Simulation summary

Crystal, Symmetry, Case, Functional, Result
Y3GaTe6, Cmc21, "temperature: 900, bands: hse06, carriers: holes, doping: 19", phonons at Γ and the response to a field (r2SCAN), total (electronic + ionic) dielectric constant passed to AMSET 14.8; effective polar-optical-phonon (POP) energy 22 meV
Li5Si3B12, I-4m2, -, r2SCAN, E_form -0.16 eV atom⁻¹
ordered Ge0.5Si0.5As, Cm, carriers: electrons, HSE06, "m_e* (HSE06, lightest direction) 0.11 m0; maximum eigenvalue of the electron effective mass tensor at the HSE06 level 6.67 m0; assured DOS mass m_d* for electrons from HSE06 0.82 m0; N_v*K* (electrons, HSE06) 4.5; assured N_v*K* for electrons (HSE06) 4.5; min[E_CB2(k) − E_CB1(k)] for k near the CBM (HSE06) 0.63 eV"
CsTlBa2V2O8, P21, temperature: 300, r2SCAN, "κ_L,c(300 K) from DFT (r2SCAN) + phonon BTE 0.51 W/(m·K)"
Fe3Co2NiSi2, P42/mcm, -, r2SCAN, V/N 11.0 A^3/atom
CuInSn2S4, P21, -, HSE06, calculated min. direct gap 1.68 eV
Ca5Si2N6, C2/m, -, PBEsol, crystallographic density D_x 3.12 g cm⁻³; formation energy with respect to competing phases -23 meV/atom
ReGaSi, I4mm, -, r2SCAN, E_form -0.27 eV atom⁻¹
BaCdPbP2, R-3m, -, HSE06, calculated VBM–CBM gap 0.48 eV
CsRb5BaSi8O20, Pc, -, r2SCAN, net magnetization 0.00 μB/atom
Li2MgTiO4, Pmn21, -, r2SCAN, modulus of rigidity 39 GPa; Young's modulus 101 GPa
MgPa2O6, P-3m1, -, HSE06, V/N 12.4 A^3/atom
Hf4CoSi, P4/mcc, -, r2SCAN, crystallographic density D_x 12.16 g cm⁻³; formation energy with respect to competing phases 83 meV/atom; crystal binding energy relative to isolated atoms 6.26 eV atom⁻¹; electronic DOS g(E_F) 0.97 per eV per atom
Y3AlN, Pm-3m, -, r2SCAN, E_form -1.06 eV atom⁻¹
Li2MnF6, R3, -, r2SCAN+U, E_form -2.87 eV atom⁻¹
Sn3P4, P-43m, temperature: 300, Boltzmann equation in r2SCAN+rVV10, "average lattice thermal conductivity at 300 K (r2SCAN+rVV10) 16.3 W/(m·K); lattice thermal conductivity along the least conductive direction at 300 K (BTE, r2SCAN) 16.32 W/(m·K); ratio of maximum to minimum directional lattice thermal conductivity at 300 K from the Boltzmann transport equation with the r2SCAN functional 1.00; mean phonon Γ/ω at 300 K (r2SCAN BTE) 0.50 %; fraction of the phonon thermal conductivity carried by interband tunneling at 300 K (r2SCAN BTE) 1.00 %"
ScInSe2, R-3m, "temperature: 300, bands: hse06, carriers: electrons, doping: 19", strained cells' stresses (r2SCAN+rVV10), longitudinal elastic modulus (AMSET input) 86 GPa
CsBa2GaTe4, Pnma, temperature: 300, r2SCAN+rVV10, "κ_L,c(300 K) from DFT (r2SCAN) + phonon BTE 0.28 W/(m·K)"
Na3BSe3(10-12) surface, P63/m, -, r2SCAN, γ_surf 0.25 J m⁻²
Mn2Si(111) surface, P4/nmm, -, r2SCAN, γ_surf 1.61 J m⁻²
ordered Hf0.5Zr0.5O2, Pmma, "start: r²SCAN, carriers: holes", G0W0 from r2SCAN, hole mass m_h at the G_0W_0 level (min. over directions) 1.83 m0; one-shot GW effective mass of holes in the heaviest direction 2.37 m0
Ti2Al3Ge, Amm2, -, r2SCAN, crystallographic density D_x 4.35 g cm⁻³; crystal binding energy relative to isolated atoms 4.44 eV atom⁻¹; electronic DOS g(E_F) 0.498 per eV per atom
ZrO(O2), P21/m, -, r2SCAN, incompressibility 64 GPa
MnGeO4, Pmn21, -, r2SCAN, calculated VBM–CBM gap 0.69 eV